Simulation summary

We ran PBE on TiTaC2 (P63mc) and found that its N(E) within ~0.2 eV of EF is 0.485 states/eV per atom.